DFT results

TiSnSb [Fddd], (010) surface, 12.1 Å film / DFT (PBEsol) / near-Fermi-level density of states (DOS, window half-width ≈ 0.2 eV) 0.706 states/eV per atom
(010)-oriented Ta2Ti3C5 surface [Immm], t_film = 8.7 Å / r2SCAN+rVV10 / near-Fermi-level density of states (DOS, window half-width ≈ 0.2 eV) 0.219 states/eV per atom
(100)-oriented VMoN surface [P4/nmm], t_film = 4.3 Å / DFT (PBEsol) / near-Fermi-level density of states (DOS, window half-width ≈ 0.2 eV) 1.038 states/eV per atom
MgY2Au [P4/mmm], (110) surface, 7.8 Å film / r2SCAN meta-GGA / near-Fermi-level density of states (DOS, window half-width ≈ 0.2 eV) 0.926 states/eV per atom
(100)-oriented CrB-type manganese monoboride surface, t_film = 8.7 Å / SOGGA / near-Fermi-level density of states (DOS, window half-width ≈ 0.2 eV) 0.737 states/eV per atom / electron spin polarization in an energy window around EF -17.91 % / largest single-site spin moment (m_max) 3.136 Bohr magnetons
FeAl6Ge2 [P-62m] / DFT (PBEsol) / near-Fermi-level density of states (DOS, window half-width ≈ 0.2 eV) 0.288 states/eV per atom / modulus of rigidity (Hill average) 52.83 GPa / Hill-averaged Young's modulus 133.4 GPa / elastic tensor component C11 175.5 GPa / elastic tensor component C12 66.80 GPa / elastic tensor component C13 52.74 GPa
(10-11)-oriented Ru2IrO6 surface [P-3m1], t_film = 11.2 Å / BEEF-vdW / near-Fermi-level density of states (DOS, window half-width ≈ 0.2 eV) 0.336 states/eV per atom
(001)-oriented Nb6Mo5Pt surface [Immm], t_film = 20.3 Å / DFT-LDA / near-Fermi-level density of states (DOS, window half-width ≈ 0.2 eV) 0.721 states/eV per atom
(110)-oriented TiTa2NbC4 surface [P4mm], t_film = 8.8 Å / r2SCAN meta-GGA / near-Fermi-level density of states (DOS, window half-width ≈ 0.2 eV) 0.293 states/eV per atom
NbIrCo [P63/mmc] / DFT-LDA / near-Fermi-level density of states (DOS, window half-width ≈ 0.2 eV) 0.800 states/eV per atom / modulus of rigidity (Hill average) 131.6 GPa / Hill-averaged Young's modulus 346.3 GPa / elastic tensor component C11 520.7 GPa / elastic tensor component C12 260.4 GPa / elastic tensor component C13 172.3 GPa
(110)-oriented Ti3TaNb surface [C2/m], t_film = 9.6 Å / HISS / near-Fermi-level density of states (DOS, window half-width ≈ 0.2 eV) 0.879 states/eV per atom
Sc4Ir3Ag [R-3m], (11-20) surface, 9.1 Å film / HSE06 hybrid DFT / near-Fermi-level density of states (DOS, window half-width ≈ 0.2 eV) 0.462 states/eV per atom
(100)-oriented TiFe2Al5 surface [I4/mmm], t_film = 5.9 Å / DFT (PBEsol) / near-Fermi-level density of states (DOS, window half-width ≈ 0.2 eV) 0.897 states/eV per atom / electron spin polarization in an energy window around EF -42.43 % / largest single-site spin moment (m_max) 2.039 Bohr magnetons
(001)-oriented CrB-type yttrium monosilicide surface, t_film = 22.8 Å / DFT (PBEsol) / near-Fermi-level density of states (DOS, window half-width ≈ 0.2 eV) 0.581 states/eV per atom
NbW2Mo [Fm-3m] / r2SCAN meta-GGA / near-Fermi-level density of states (DOS, window half-width ≈ 0.2 eV) 0.377 states/eV per atom / mean Fermi speed 8.045 10⁵ m/s
CuIn5 [I4/mcm], (100) surface, 10.4 Å film / GAM / near-Fermi-level density of states (DOS, window half-width ≈ 0.2 eV) 0.440 states/eV per atom
NbCu2 [P6/mmm], (10-11) surface, 10.5 Å film / r2SCAN meta-GGA / near-Fermi-level density of states (DOS, window half-width ≈ 0.2 eV) 0.442 states/eV per atom
(11-20)-oriented AgCu3Ni2Sn2 surface [R-3m], t_film = 4.3 Å / r2SCAN meta-GGA (remark: doubtful) / near-Fermi-level density of states (DOS, window half-width ≈ 0.2 eV) 0.456 states/eV per atom
Ni3GeSe4 [I-42m], (100) surface, 5.4 Å film / HISS / near-Fermi-level density of states (DOS, window half-width ≈ 0.2 eV) 0.379 states/eV per atom
Sc3O [R-3c] / r2SCAN meta-GGA / near-Fermi-level density of states (DOS, window half-width ≈ 0.2 eV) 1.049 states/eV per atom
Ti5Ru4Zn [P4/mmm] / HSE06 hybrid DFT / near-Fermi-level density of states (DOS, window half-width ≈ 0.2 eV) 0.158 states/eV per atom
(110)-oriented VPtGa surface [I4mm], t_film = 9.8 Å / optB86b-vdW / near-Fermi-level density of states (DOS, window half-width ≈ 0.2 eV) 0.744 states/eV per atom
RhPtNi2 [I-4m2], (100) surface, 7.3 Å film / r2SCAN meta-GGA / near-Fermi-level density of states (DOS, window half-width ≈ 0.2 eV) 1.037 states/eV per atom / electron spin polarization in an energy window around EF -51.12 % / largest single-site spin moment (m_max) 1.034 Bohr magnetons
BaAu2AgGa [I-4m2], (100) surface, 8.9 Å film / SCAN+rVV10 (remark: doubtful) / near-Fermi-level density of states (DOS, window half-width ≈ 0.2 eV) 0.414 states/eV per atom